Calculated properties

When (benzene)(1,3-cyclohexadiene)ruthenium adsorbed on SiOCH, modeled as methylated amorphous SiO2 with 2.8 Si-CH3 and 1.4 OH per nm² (surface cell area 1.45 nm², p = 10 Pa) is calculated with transition-state theory on optB88-vdW//r2SCAN+rVV10 (remark: not checked against measurements; one patch of a glass that a learned potential made; the slab may have a lower form), the log10(θ) at adsorption-desorption equilibrium for the intact molecule, 250 °C, reactions ignored is -5.8.

When bis(cyclopentadienyl)dimethylhafnium adsorbed on a full inhibitor layer of pyridine (bound by pyridine → pyridine*; 2.5 per nm²) on pristine Ru(0001) (surface cell area 1.57 nm², p = 10 Pa) is calculated with transition-state theory on r2SCAN+rVV10 (remark: not checked against measurements; with estimated vibrations), the log10(θ) at adsorption-desorption equilibrium for the intact molecule, 250 °C, reactions ignored is -6.9.

We ran transition-state theory on rev-vdW-DF2//r2SCAN+rVV10 on 3-hexyne adsorbed on amorphous Si3N4 with 4.3 NH2 and 4.3 NH per nm² (1.16 nm² cell, gas at 10 Pa) (remark: not checked against measurements; one patch of a glass that a learned potential made; the slab has a lower form) and found that its log10(θ) at adsorption-desorption equilibrium for the intact molecule, 250 °C, reactions ignored is -6.8.

When H2O adsorbed on a full inhibitor layer of (dimethylamino)trimethylsilane (bound by SiMe3(NMe2) + H* → SiC3H9* + C2H7N; 2.7 per nm²) on amorphous Al2O3 with 7.2 OH/nm² (surface cell area 1.11 nm², p = 10 Pa) is calculated with transition-state theory on ωB97M-V//r2SCAN+rVV10 (remark: r2SCAN+rVV10 missed its lab check on layers' densities and losses; one patch of a glass that a learned potential made; the slab has a lower form), the log10(θ) at adsorption-desorption equilibrium for the intact molecule, 250 °C, reactions ignored is -4.4.

We ran transition-state theory on rev-vdW-DF2//r2SCAN+rVV10 on MoO2Cl2 adsorbed on a full inhibitor layer of butylphosphonic acid (bound by BuPO3H2 → PC4H10O3* + ½ H2; 5.4 per nm²) on pristine W(110) (surface cell area 1.48 nm², p = 10 Pa) (remark: not checked against measurements; the adsorbed precursor is ionized, so this holds only at about one per cell; with estimated vibrations) and found that its log10(θ) at adsorption-desorption equilibrium for the intact molecule, 400 °C, reactions ignored is -6.5.